Computed values

ordered AlAs0.5P0.5 [P21/m] (on the lattice of Ga2AsP) was studied in PBE, where its hole mass (harmonic mean over directions) equals 0.262 m_e.
Within MACE-MPA-0+D3(BJ) (machine-learned potential), Zn5C2Te [P-62m] (-2% biaxial strain in the (0001) plane) is found to have a volume of 16.1 Å³ per atom.
Within r2SCAN, BaFCl [F-43m] (at 2 GPa) is found to have a computed band gap of 6.86 eV.
Sn2MgO3 [Cmm2] was studied in r2SCAN, where its density equals 4.812 g/cm³, its mean distance to the nearest neighbour equals 2.061 Å, its lattice constant a equals 5.395 Å, its lattice constant b equals 16.18 Å, its lattice constant c equals 4.897 Å and its mean distance from the Mg site to its 4 nearest neighbours equals 1.988 Å.
Experiment gives unstrained NiAl (CsCl structure, Pm-3m) a band gap of 0 eV (metallic, no gap). CsCl-type NiAl (+1% uniaxial strain along [111]) was studied in LDA, where its computed band gap equals 0.00 eV.
Within RPBE, rock-salt TiN [Fm-3m] is found to have a density of states within about 0.2 eV of the Fermi level of 0.425 states/eV per atom and a mean Fermi velocity of 7.026 10⁵ m/s.
ordered Hf0.125Ti0.875Si [Pmmm] (+0.8% uniaxial strain along [010]) was studied in PBE, where its density of states within about 0.4 eV of the Fermi level equals 0.573 states/eV per atom.
When MnBr2 (P-3m1) is measured, the ordered moment is 5 μB (CdI2 type, for Mn). Within LDA, MnBr2 [P-3m1] (remark: not the ground state) is found to have a largest spin moment on one atom of 4.276 μB.
Zr2N2O [I4/mmm] was studied in SCAN (remark: doubtful), where its electron effective mass equals 0.37 electron masses.
Within PET-OMat-S (machine-learned potential), ordered Sn0.5Ge0.5Se0.5Te0.5 [R3m] (-1% biaxial strain in the (11-20) plane) is found to have a volume of 28.1 Å³ per atom.
Li2BiNbO6 [R-3] was studied in r2SCAN, where its computed band gap equals 1.55 eV.
2H-SnS2 [P-3m1] (-1.2% biaxial strain in the (0001) plane) was studied in PBE+D3(BJ), where its strain normal to the (0001) plane equals 1.036 %.